1. laurionite-type HPbOI(010) surface, slab thickness = 8.3 Å: vdW-DF-C09 (remark: doubtful: it includes the strain energy of another functional's geometry) γ_surf 0.45 J/m2
2. Mg2Sn5 in P4/mbm, (100) surface, 10.4 Å film: DFT (PBEsol) γ_surf 0.49 J/m2
3. ordered Ga0.2Al0.8As(100) surface in I-4m2, tetragonal, slab thickness = 6.0 Å: r²SCAN+D4 γ_surf 0.99 J/m2
4. CdSb2(0001) surface in P-3m1, trigonal, slab thickness = 21.9 Å: DFT (r2SCAN) γ_surf 0.82 J/m2
5. TaCo(110) surface in Cmcm, orthorhombic, slab thickness = 12.7 Å: hybrid DFT (HSE06) (remark: doubtful: it includes the strain energy of another functional's geometry) γ_surf 2.83 J/m2
6. YbPt3 in Pm-3m, (111) surface, 7.0 Å film: DFT (r2SCAN) γ_surf 1.54 J/m2
7. ScZr4Cu in P4/mmm, (110) surface, 6.7 Å film: hybrid DFT (HSE06) (remark: doubtful: it includes the strain energy of another functional's geometry) γ_surf 1.58 J/m2
8. WIr2In(110) surface in P4/mmm, tetragonal, slab thickness = 8.1 Å: SevenNet-0 (machine-learned potential) γ_surf 1.59 J/m2
9. IrRhAl4 in C2/m, (010) surface, 5.4 Å film: hybrid DFT (HSE06) (remark: doubtful: it includes the strain energy of another functional's geometry) γ_surf 2.43 J/m2
10. Ti4Ta2C5(110) surface in C2/m, monoclinic, slab thickness = 4.4 Å: DFT (r2SCAN) γ_surf 3.16 J/m2
11. Ba4SbBiO(100) surface in I4mm, tetragonal, slab thickness = 13.0 Å: r²SCAN+D4 γ_surf 0.68 J/m2
12. Hf2MoIn(110) surface in P4/mmm, tetragonal, slab thickness = 9.7 Å: DFT (r2SCAN) γ_surf 1.98 J/m2